[r²SCAN+rVV10] rhombohedral Na3Ag3CdBr8 in R-3m: mean atoms-in-molecules (AIM) basin volume for Na = 9.4 Å³, mean atoms-in-molecules (AIM) basin volume for Ag = 20.0 Å³, mean atoms-in-molecules (AIM) basin volume for Cd = 17.0 Å³, mean atoms-in-molecules (AIM) basin volume for Br = 35.3 Å³